First-principles data

Formula  Symmetry  System  Theory  Remark  Result
InGaZnO4 in a low-density amorphous state at 4.75 g/cm³  -  O atom (bonded to 3 In; 3.19 Å from the defect) at an O vacancy holding one H (charge +1; as H on metal; the missing O was bonded to 2 In and 1 Ga; nearest metals Ga at 1.8 Å, In at 2.3 Å, In at 2.7 Å, Zn at 3.2 Å and In at 3.5 Å)  r²SCAN  such values missed their lab check; a learned potential made the glass  electric quadrupole coupling constant C_Q of the O-17 nucleus 4.22 MHz; η_Q 0.61
Al in the Σ = 5 (310) symmetric tilt boundary of fcc Cu, tilt axis [001]  -  substitutional at Cu site, 2.47 solute atoms/nm²  r²SCAN  -  smallest distance between an aluminum atom and any copper atom 2.59 Å; Bader charge on the aluminum solute 1.42 e; segregation-induced normal expansion of the grain boundary, relative to the undecorated boundary 0.03 Å
a-HfO2/a-In2O3 stack  -  In atom (bonded to 7 O at 2.20 to 2.40 Å; 4.6 Å into the amorphous In2O3 from the interface) in a stack  r²SCAN ΔSCF on HSE06 geometries  atoms' shifts narrowly missed their lab check; one small model of the interface  In 3d binding energy shift relative to the average inside the amorphous In2O3 0.01 eV
GaN (gallium mononitride)  -  defect pair of hydrogen at an interstitial site and phosphorus at the nitrogen position, charge +1, Cs symmetry, local vibrational mode: the highest of 6 found about its light atoms, mainly a stretch of N-H  HSE06 at r²SCAN's lattice  the structure may be metastable in r2SCAN  harmonic wavenumber 3390 cm⁻¹
amorphous In-Ga-Zn-O (In:Ga:Zn = 3:1:2)  -  O atom (bonded to 1 Ga and 3 Zn at 1.87 to 2.26 Å), quenched, defect-free, sample ID 5  HSE06 on r²SCAN geometries  such values missed their lab check; a learned potential made the glass  electric quadrupole coupling constant C_Q of the O-17 nucleus -4.02 MHz
a proton bound to O at the 180° domain wall on (100) in polar orthorhombic (Pca21) ZrO2  -  with the tetragonal pattern kept and the polar layers in register, charge +1, defect at (0.25, 0.75, 0.25) of the non-polar parent's cell, 3-fold O site, one defect per 51 Å² of wall  PBEsol on r²SCAN+rVV10 geometries  not checked against measurements; the fixed cell favours places midway through a step; uncorrected for its images' field, which can attract the wall  defect–domain-wall binding energy (positive = attractive) -0.003 eV
W(110) (clean surface)  -  HfI4 adsorbed on a full inhibitor layer of aniline (bound by aniline → C6H6N* + ½ H2; 2.0 per nm²), less one molecule per cell,, in-plane cell area 1.48 nm², pressure of the gas 10 Pa  transition-state theory on r²SCAN+rVV10  not checked against measurements; with estimated vibrations  common logarithm of the fraction of sites occupied by the intact molecule at equilibrium at 250 °C, disregarding reactions 0.0
Ti adatom on a free-standing 1T-HfS2 monolayer containing a single top-layer S vacancy  -  adatom binding site reached from the lower side  r²SCAN+rVV10  -  electrons lost by Ti according to Bader charge analysis 1.03 e; Hirshfeld spin moment of Ti 0.00 Bohr magnetons; total spin moment M_tot 0 Bohr magnetons; shortest Ti–S distance d_min 2.31 Å; shortest Ti–Hf distance d_min 2.92 Å
Al3Ni  Pnma, #62  nickel-site vacancy  PBEsol  the same calculation in r2SCAN missed its lab check on diffusion in compounds  effective energy of formation of the defect at 300 °C, stoichiometric crystal 1.05 eV
CuAu-I ordered InGaAs2  P-4m2  vacancy of As next to interstitial H, In and Ga in alternate (001) planes (the real alloy is mostly random), charge 0, Cs symmetry, local vibrational mode: the highest of 3, mainly a stretch of Ga-H  PBEsol at r²SCAN's lattice  the structure may be metastable in r2SCAN  harmonic wavenumber for a supercell of 64 lattice sites with single-k-point sampling 1713 cm⁻¹
THF-loss channel leading to TaF5⁻ in gas-phase DEA to TaF5·THF  -  thf: tetrahydrofuran  PBE0-D3(BJ)//ωB97X-D3(BJ)  not checked against measurements  thermodynamic threshold energy at 0 K 0.10 eV
SiGe (F-43m) with Sn replacing 3.12% of the Si atoms (7.3×10²⁰ cm⁻³)  -  ordered alloy, neutral dopants in a periodic supercell, undoped r2SCAN lattice parameters, without SOC  LAK on r²SCAN geometries  not checked against measurements  ΔE_VBM (doped minus undoped, host cores aligned) 0.041 eV; remaining spectral weight at the top of the valence band 98 %; projection of the VBM state onto Sn 3.8 %; doping-induced conduction band edge shift (aligned at the host cores) -0.001 eV; unfolded weight at the conduction band edge E_c 97 %; fraction of the conduction band edge state on tin 1.6 %